First-principles data

HfCo2P2 (#164), (11-20) surface plane, 12.7 Å film by r2SCAN+rVV10 -> density of states within about 0.2 eV of the Fermi level 0.784 states/eV per atom
W2N3 (ditungsten trinitride) (#194), sheet, 1 layer by r2SCAN+rVV10 -> density of states within about 0.2 eV of the Fermi level 0.363 states/eV per atom
Ba2Sr7 (#164), (10-11) surface plane, 10.5 Å film by HISS -> density of states within about 0.2 eV of the Fermi level 1.337 states/eV per atom
Sc7Rh2Se2 (#44), (010) surface plane, 21.0 Å film by r²SCAN -> density of states within about 0.2 eV of the Fermi level 0.802 states/eV per atom
CaMgBi (#139) by PBEsol -> density of states within about 0.2 eV of the Fermi level 0.244 states/eV per atom, shear modulus (Hill average) 25.62 GPa, Young's modulus (Hill average) 63.57 GPa, elastic constant C11 75.99 GPa, elastic constant C12 34.87 GPa, elastic constant C13 15.48 GPa
SrIrBN (#129), (100) surface plane, 5.6 Å film by HSE12 -> density of states within about 0.2 eV of the Fermi level 0.240 states/eV per atom
DyCuAs2 (P4/nmm) by BEEF-vdW (remark: doubtful) -> density of states within about 0.2 eV of the Fermi level 0.948 states/eV per atom
Au3CuIn, (100) film, about 8 Å thick (on the ordered crystal's own axes), with Sn for the outermost In by HSE06 -> density of states within about 0.2 eV of the Fermi level 0.319 states/eV per atom
Ti2PdSi2 (#127) by MS-B86bl -> density of states within about 0.2 eV of the Fermi level 0.491 states/eV per atom
Ti5MoC6 (#12), (010) surface plane, 13.7 Å film by r²SCAN -> density of states within about 0.2 eV of the Fermi level 0.325 states/eV per atom
TiTa2Ge6 (#21) by PBEsol -> density of states within about 0.2 eV of the Fermi level 0.290 states/eV per atom, shear modulus (Hill average) 115.6 GPa, Young's modulus (Hill average) 277.8 GPa, Poisson's ratio (Hill average) 0.201, longitudinal speed of sound in a polycrystal 5.568 km/s, transverse speed of sound in a polycrystal 3.406 km/s
Ta3Mo4 (R-3m) by r2SCAN+SOC -> density of states within about 0.2 eV of the Fermi level 0.473 states/eV per atom